Calculated properties

Calculations on an O atom (in a molecule with no bond to the surface; bonded to C and Hf; one of 4 alike) of intact adsorbed Hf(OMe)4 on α-cristobalite SiO2(101) with 2.4 OSiMe3 and 2.4 OH per nm² (coverage 0.61 per nm²) with PBEsol ΔSCF on r²SCAN+rVV10 geometries (remark: its lab check passed, but had no case like this; one of several forms of this termination) yield an O 1s core-level binding energy (CLBE, from the surface's pre-adsorption vacuum level, aligned to one measured peak) of 536.52 eV and an O 1s CLS relative to the substrate component of -0.70 eV. With HSE06 ΔSCF on r²SCAN+rVV10 geometries, we obtain for an O atom (bonded to H and C, and to Al of the surface) of intact adsorbed acetic acid on bare alpha-Al2O3 (1-102) (coverage 0.82 per nm²) (remark: at best metastable, as a reacted form is lower) an O 1s core-level binding energy (CLBE, from the surface's pre-adsorption vacuum level, aligned to one measured peak) of 538.56 eV and an O 1s CLS relative to the substrate component of 2.66 eV. Calculations on an O atom (in C2H3O2; bonded to C, and to La of the surface; accepting an H bond from O) of the adsorbed product of the step OH* + AcOH → OAc* + H2O on hydroxylated hexagonal La2O3(0001), with 10.0 OH per nm² (coverage 0.83 per nm²) with PBEsol ΔSCF on r²SCAN+rVV10 geometries (remark: its lab check passed, but had no case like this; one of several forms of this termination; the surface is metastable, as it has a lower form; the product may have lower forms; a little less sure, as it converged slowly) yield an O 1s core-level binding energy (CLBE, from the surface's pre-adsorption vacuum level, aligned to one measured peak) of 535.74 eV. With PBEsol ΔSCF on r²SCAN+rVV10 geometries, we obtain for an O atom (bonded to C) of intact adsorbed CO on clean monoclinic HfO2(-111) surface (coverage 0.76 per nm²) (remark: its lab check passed, but had no case like this; less sure, as electrons probably drifted into a level that the hole pulls down) an O 1s core-level binding energy (CLBE, from the surface's pre-adsorption vacuum level, aligned to one measured peak) of 540.61 eV and an O 1s CLS relative to the substrate component of 4.96 eV. Calculations on a surface O atom (bonded to H and Ti, and to C of the adsorbate; donating an H bond to O; 0.3 Å above the adsorbate-free surface's top heavy atom) beside intact adsorbed butanal on hydroxylated anatase TiO2(001) slab with 4.7 terminally bound OH per nm² of surface (coverage 0.78 per nm²) with PBEsol ΔSCF on r²SCAN+rVV10 geometries (remark: the real surface's full reconstruction is left out; at best metastable, as a reacted form is lower; a bond of the surface opens) yield an O 1s core-level binding energy (CLBE, from the surface's pre-adsorption vacuum level, aligned to one measured peak) of 538.94 eV and an O 1s CLS relative to the substrate component of 3.25 eV. With HSE06 ΔSCF on r²SCAN+rVV10 geometries, we obtain for a surface O atom (bonded to 3 Zn, and to Zr of the adsorbate; 1.4 Å below the adsorbate-free surface's top heavy atom) beside the adsorbed product of the step O-H* + ZrCl4 → O-ZrCl3* + HCl on hydroxylated wurtzite ZnO(10-10) with 3.0 on-top OH, 3.0 μ-OH and 3.0 H2O per square nanometre (coverage 0.75 per nm²) (remark: its lab check passed, but had no case like this; the product may have lower forms) an O 1s core-level binding energy (CLBE, from the surface's pre-adsorption vacuum level, aligned to one measured peak) of 535.31 eV and an O 1s CLS relative to the substrate component of 0.36 eV. Calculations on an O atom (bonded to 1 Al at 2.06 Å and 3 Hf at 2.08 to 2.23 Å; bonded to the added Al; 4.4 Å into the monoclinic HfO2(010) from the electrode's outer plane) at Al on Hf's site (3.3 Å into the monoclinic HfO2(010) from the electrode's outer plane) in a stack of (010)-oriented monoclinic HfO2 between (110)-oriented molybdenum electrodes with an additional 5.6 oxygen atoms per square nanometre with LAK ΔSCF on r²SCAN geometries (remark: atoms' shifts narrowly missed their lab check; one small model of the interface; atoms move off their sites; the oxide's binding energies are probably too high) yield an O 1s BE (vs. E_F, calibrated to one measured line) of 531.12 eV. Calculations on a surface O atom (bonded to Ga, and to Si of the adsorbate; 0.7 Å above the adsorbate-free surface's top heavy atom) beside reacted SiF4 (split into F3Si (on Ga and O) and F (on Ga)) on bare β-Ga2O3(010) (coverage 0.73 per nm²) with PBEsol ΔSCF on r²SCAN+rVV10 geometries (remark: its lab check passed, but had no case like this; the surface is metastable, as it has a lower form; other products may be lower) yield an O 1s core-level binding energy (CLBE, from the surface's pre-adsorption vacuum level, aligned to one measured peak) of 538.03 eV and an O 1s CLS relative to the substrate component of 1.60 eV. Calculations on an O atom (in OH; bonded to H, and to 3 Co of the surface) of the adsorbed product of the step H2O → OH* + H* (H2O dissociates at a bond to H) on pristine cobalt (0001) substrate (coverage 1.19 per nm²) with r²SCAN ΔSCF on r²SCAN+rVV10 geometries (remark: the product may have lower forms) yield an O 1s binding energy (referenced to the Fermi level, calibrated to one measured line) of 531.51 eV. Calculations on an O atom (bonded to 2 Si at 1.65 Å with an angle of 123°; 2.9 Å from the defect's centre; 3.3 Å into the amorphous SiO2 from the electrode's outer plane) at C on O's site (1.4 Å outside the electrode's outer plane) in a stack of amorphous SiO2 between Mo(110) electrodes with 1.8 more O per nm² with LAK ΔSCF on r²SCAN geometries (remark: atoms' shifts narrowly missed their lab check; one small model of the interface; the stack has a lower, rebuilt form; the oxide's binding energies are probably too high) yield an O 1s BE (vs. E_F, calibrated to one measured line) of 531.66 eV. With r²SCAN ΔSCF on r²SCAN+rVV10 geometries, we obtain for a surface O atom (bonded to H and Si, and to Al of the adsorbate; donating an H bond to N; 0.1 Å below the adsorbate-free surface's top heavy atom) beside intact adsorbed AlEt3 on β-Si3N4(0001) (6.0 OH/nm², 6.0 NH/nm²) (coverage 0.67 per nm²) (remark: its lab check passed, but had no case like this; the surface is metastable, as it has a lower form) an O 1s core-level binding energy (CLBE, from the surface's pre-adsorption vacuum level, aligned to one measured peak) of 538.37 eV. Calculations on a surface O atom (bonded to 2 Zr, and to Al of the adsorbate; 0.2 Å below the adsorbate-free surface's top heavy atom) beside the adsorbed product of the step O-H* + AlCl3 → O-AlCl2* + HCl on hydroxylated m-ZrO2(001) at a bridging OH coverage of 7.5 nm⁻² (coverage 0.93 per nm²) with PBEsol ΔSCF on r²SCAN+rVV10 geometries (remark: its lab check passed, but had no case like this; the product may have lower forms) yield an O 1s core-level binding energy (CLBE, from the surface's pre-adsorption vacuum level, aligned to one measured peak) of 535.60 eV and an O 1s CLS relative to the substrate component of 0.47 eV. Calculations on a surface O atom (bonded to Ge, and to Mg of the adsorbate; level with the adsorbate-free surface's top heavy atom) beside the adsorbed product of the step O-H* + MgCp2 → O-Mg(C5H5)* + CpH on Ge(100)-(2×1) slab with one OH at the same end of every dimer in a row and one H at the opposite end (coverage 0.78 per nm²) with PBEsol ΔSCF on r²SCAN+rVV10 geometries (remark: its lab check passed, but had no case like this; the product may have lower forms) yield an O 1s core-level binding energy (CLBE, from the surface's pre-adsorption vacuum level, aligned to one measured peak) of 533.91 eV. Calculations on an O atom (in C5H7O2; bonded to C, and to Y of the surface) of reacted acetylacetone (enol) (split into C5H7O2 (on Y) and H (on O)) on fluorinated bixbyite Y2O3(111), with 3.1 bridging F per nm² (coverage 0.52 per nm²) with HSE06 ΔSCF on r²SCAN+rVV10 geometries (remark: its lab check passed, but had no case like this; other products may be lower) yield an O 1s core-level binding energy (CLBE, from the surface's pre-adsorption vacuum level, aligned to one measured peak) of 536.22 eV and an O 1s CLS relative to the substrate component of 2.30 eV. Calculations on a surface O atom (bonded to H and Si, and to Nb of the adsorbate; donating an H bond to O; 0.1 Å below the adsorbate-free surface's top heavy atom) beside intact adsorbed NbCl5 on Si(100)-(2×1) slab with one OH at the same end of every dimer in a row and one H at the opposite end (coverage 0.85 per nm²) with PBEsol ΔSCF on r²SCAN+rVV10 geometries (remark: its lab check passed, but had no case like this; the surface is metastable, as it has a lower form) yield an O 1s core-level binding energy (CLBE, from the surface's pre-adsorption vacuum level, aligned to one measured peak) of 537.02 eV. With PBEsol ΔSCF on r²SCAN+rVV10 geometries, we obtain for a surface O atom (bonded to Si, and to Si of the adsorbate; level with the adsorbate-free surface's top heavy atom) beside the adsorbed product of the step O-H* + Si2Cl6 → O-Si(SiCl3)Cl2* + HCl (SiCl3 = trichlorosilyl) on (100) surface of Si0.5Ge0.5 with each dimer capped by OH at silicon and H at germanium, the groups alternating sides along the row (coverage 0.82 per nm²) (remark: its lab check passed, but had no case like this; one random arrangement of the alloy; the product may have lower forms) an O 1s core-level binding energy (CLBE, from the surface's pre-adsorption vacuum level, aligned to one measured peak) of 536.44 eV. Calculations on an O atom (bonded to C, and to C of the surface) of intact adsorbed acetic acid on clean diamond(100)-(2×1) surface with symmetric dimers (coverage 0.99 per nm²) with r²SCAN ΔSCF on r²SCAN+rVV10 geometries (remark: a lower magnetic state wasn't used; at best metastable, as a reacted form is lower) yield an O 1s core-level binding energy (CLBE, from the surface's pre-adsorption vacuum level, aligned to one measured peak) of 537.21 eV. Calculations on an added O atom (bonded to 1 Al at 1.82 Å and 3 W at 2.02 to 2.36 Å; 1.3 Å outside the electrode's outer plane) at interstitial O (1.3 Å outside the electrode's outer plane) in a stack of a-Al2O3 between two W(110) contacts (6.2 extra O/nm²) with LAK ΔSCF on r²SCAN geometries (remark: atoms' shifts narrowly missed their lab check; one small model of the interface; the stack has a lower, rebuilt form; the oxide's binding energies are probably too high) yield an O 1s BE (vs. E_F, calibrated to one measured line) of 531.20 eV. Calculations on an O atom (bonded to 3 Zr at 2.00 to 2.25 Å; 1.9 Å from the defect's centre; 5.3 Å into the amorphous ZrO2 from the electrode's outer plane) at an O vacancy (4.1 Å into the amorphous ZrO2 from the electrode's outer plane) in a stack of TiN(001)/a-ZrO2/TiN(001) stack with 5.2 extra O atoms per nm² with PBEsol ΔSCF on r²SCAN geometries (remark: atoms' shifts narrowly missed their lab check; one small model of the interface; includes a wider rearrangement of the stack; atoms move off their sites; a lower structure may be missing; the oxide's binding energies are probably too high) yield an O 1s BE (vs. E_F, calibrated to one measured line) of 530.01 eV. Calculations on an O atom (bonded to C and Al; accepting an H bond from N) of intact adsorbed AlMe2(OiPr) on TiN(111), with a full layer of NH in the places of the next N (coverage 1.08 per nm²) with PBEsol ΔSCF on r²SCAN+rVV10 geometries (remark: its lab check passed, but had no case like this; an idealized termination; the hole is probably overscreened in this small cell) yield an O 1s binding energy (referenced to the Fermi level, calibrated to one measured line) of 531.39 eV. With r²SCAN ΔSCF on r²SCAN+rVV10 geometries, we obtain for an O atom (bonded to C and Si; one of 2 alike) of intact adsorbed Si(OEt)4 on clean GaAs(110) surface (coverage 0.74 per nm²) (remark: its lab check passed, but had no case like this) an O 1s core-level binding energy (CLBE, from the surface's pre-adsorption vacuum level, aligned to one measured peak) of 537.86 eV.